Calculated properties

DFT (LDA) predicts that a P-for-C substitution (PC) (next to 6 Ti) in ZrTi3C2 (#164) (1/12 substitution) has a mean density of states in a window of roughly ±0.4 eV centred on E_F of 0.841 states/eV per atom.